BEEF-vdW predicts that LiNbO3-type zinc metatitanate in R3c has a formation energy of -2.40 eV/atom. Experiment gives ZnTiO3 (R-3) a formation enthalpy of -309.1 kcal/mol (298 K). vdW-DF2 gives tetragonal SrYO2I in I4mm (remark: doubtful: it includes the strain energy of another functional's geometry) a formation energy of -3.19 eV/atom. PET-OMAD-S (machine-learned potential) gives Sr3NBi in P63/mmc a formation energy of -0.94 eV/atom. DFT-r2SCAN predicts that orthorhombic CoPdB2 in Pmc2_1 (superlattice, 1/1 stacking) has a formation energy of -0.04 eV/atom. DFT-HSE06 predicts that orthorhombic LuScMn2Ru2Si4 in C222 (remark: doubtful: it includes the strain energy of another functional's geometry) has a formation energy of -0.74 eV/atom. DFT-PBEsol predicts that Th2SnPbS6 in Pm (1 + 1 superlattice) has a formation energy of -1.40 eV/atom. SevenNet-l3i5 (machine-learned potential) gives CsKRuI6 in R-3m (2 + 2 superlattice) a formation energy of -0.85 eV/atom. DFT-PBEsol predicts that Hf2Sn in I4/mmm has a formation energy of -0.37 eV/atom. SevenNet-0 (machine-learned potential) predicts that tetragonal Pd2Pt2NiCu3 in P4mm (superlattice, 1/1 stacking) has a formation energy of -0.12 eV/atom. DFT-PBEsol gives tetragonal RhAl4 in I4/m a formation energy of -0.41 eV/atom. DFT (LDA) predicts that cubic Ba2FeRuO6 in Fm-3m (remark: doubtful: it includes the strain energy of another functional's geometry) has a formation energy of -2.35 eV/atom. DFT-HSE06 gives CaO2 in I4/mmm (remark: doubtful: two programs disagree under PBEsol) a formation energy of -1.94 eV/atom. When it is measured, the formation enthalpy is -157.5 kcal/mol. PET-OMat-S (machine-learned potential) gives orthorhombic CdHgZn4Se2Te4 in C222 (superlattice, 1/1 stacking) a formation energy of -0.33 eV/atom. DFT-PBEsol gives Co2Ni2SnSi in Pmc21 (1 + 1 superlattice) a formation energy of -0.27 eV/atom. DFT-r2SCAN predicts that AuInGeS4 in I-4 (remark: doubtful: it includes the strain energy of another functional's geometry) has a formation energy of -0.41 eV/atom. OFR2 predicts that L12 titanium trialuminide (remark: doubtful: it includes the strain energy of another functional's geometry) has a formation energy of -0.39 eV/atom. In experiments on TiAl3 (I4/mmm), the formation enthalpy is -142.26 kJ/mol (298 K). r2SCAN+D3(BJ) predicts that orthorhombic Y2SnGe in Amm2 (superlattice, 1/1 stacking) (remark: doubtful: it includes the strain energy of another functional's geometry) has a formation energy of -0.94 eV/atom. DFT-r2SCAN predicts that Li2SiTe3 in Imm2 has a formation energy of -0.62 eV/atom. SevenNet-0 (machine-learned potential) predicts that tetragonal Co4CuAg in P4/mmm (superlattice, 1/1 stacking) (remark: doubtful: it relaxed to a cell whose proportions differ from the given one's by over 8%) has a formation energy of 0.13 eV/atom. rev-vdW-DF2 predicts that monoclinic PbSnTeSe in Cm has a formation energy of -0.39 eV/atom. DFT-PBEsol gives orthorhombic LaSO in Cmce a formation energy of -2.73 eV/atom. DFT-PBEsol gives Sr2Sb2O4BrCl in Pm (1 + 1 superlattice) a formation energy of -2.13 eV/atom. MACE-MPA-0 (machine-learned potential) gives tetragonal Ta4CuGa in I422 a formation energy of -0.10 eV/atom. DFT-PBEsol gives PtNi4 in I4/m a formation energy of -0.05 eV/atom.